Compound; Space group; System; Method; Result; lab value
rhombohedral tin hafnium germanide (SnHfGe2); #160; -; PET-OMat-S (machine-learned potential); elastic constant C44 5.55 GPa; -
tetragonal barium strontium tungsten oxide (BaSrW2O6); #123; -; PET-OMat-S (machine-learned potential); elastic constant C44 49.09 GPa; -
rhombohedral indium scandium oxide (InScO3); #160; -; SevenNet-0+D3(BJ) (machine-learned potential); "elastic constant C44 49.48 GPa; Poisson's ratio (Voigt–Reuss–Hill average) 0.353; longitudinal sound speed in the polycrystalline material 6.629 km s⁻¹; vt (polycrystal) 3.160 km s⁻¹; elastic Debye temperature θD 450.0 K"; -
trigonal copper barium gallium fluoride (CuBaGaF6); #149; -; PET-MAD-S 1.6 (machine-learned potential); elastic constant C44 13.38 GPa; -
Ge3Si; P-6m2; -; MACE-MPA-0 (machine-learned potential); elastic constant C44 38.45 GPa; -
rock-salt TiN; #225; -; DFT (PBEsol); "elastic constant C44 168.7 GPa; Poisson's ratio (Voigt–Reuss–Hill average) 0.229; longitudinal sound speed in the polycrystalline material 10.13 km s⁻¹; vt (polycrystal) 6.007 km s⁻¹; elastic Debye temperature θD 940.0 K"; C44 170 GPa (cubic), Poisson's ratio 0.25, longitudinal speed of sound 9.4 km/s (Brillouin scattering), transverse speed of sound 5.72 km/s (Brillouin scattering), Debye temperature 636 K (B1, calorimetric, computed per mole of metal atoms, not per mole of all atoms, low-temperature specific heat)
AgInCl2; R-3m; -; PET-MAD-S 1.6 (machine-learned potential); "elastic constant C44 10.38 GPa; Poisson's ratio (Voigt–Reuss–Hill average) 0.431; longitudinal sound speed in the polycrystalline material 2.880 km s⁻¹; vt (polycrystal) 1.005 km s⁻¹; elastic Debye temperature θD 114.9 K"; -
trigonal barium zirconium lead oxide (Ba3ZrPb2O9); #164; -; SevenNet-0+D3(BJ) (machine-learned potential); elastic constant C44 73.41 GPa; -
trigonal Hg2SSe; #156; -; SevenNet-l3i5 (machine-learned potential); elastic constant C44 10.98 GPa; -
tetragonal gallium aluminum phosphide (GaAlP2); #115; -; MACE-MPA-0+D3(BJ) (machine-learned potential); elastic constant C44 57.46 GPa; -
rhombohedral Sn2SeTe; #166; -; SevenNet-0 (machine-learned potential); "elastic constant C44 35.34 GPa; Poisson's ratio (Voigt–Reuss–Hill average) 0.290; longitudinal sound speed in the polycrystalline material 3.175 km s⁻¹; vt (polycrystal) 1.726 km s⁻¹; elastic Debye temperature θD 184.1 K"; -
face-centered cubic Pd; -; -; DFT (PBEsol); elastic constant C44 84.20 GPa; C44 71.73 GPa (fcc, single crystal, 300 K, adiabatic)
BaO; P4/nmm; on the lattice of PbO; PBE+D3(BJ); elastic constant C44 21.33 GPa; -
Ga5BAs6; P3m1; -; PET-OMat-S (machine-learned potential); "elastic constant C44 36.77 GPa; Poisson's ratio (Voigt–Reuss–Hill average) 0.243; calculated Vickers hardness (empirical relation) 6.149 GPa; longitudinal sound speed in the polycrystalline material 4.867 km s⁻¹; vt (polycrystal) 2.837 km s⁻¹; elastic Debye temperature θD 333.8 K"; -
rhombohedral cadmium zinc tin oxide (CdZnSn2O6); #146; -; MACE-MPA-0+D3(BJ) (machine-learned potential); "elastic constant C44 25.41 GPa; Poisson's ratio (Voigt–Reuss–Hill average) 0.363; longitudinal sound speed in the polycrystalline material 5.404 km s⁻¹; vt (polycrystal) 2.507 km s⁻¹; elastic Debye temperature θD 363.5 K"; -
rhombohedral yttrium scandium indium nitride (Y2ScInN4); #160; -; PET-OMat-S (machine-learned potential); elastic constant C44 80.37 GPa; -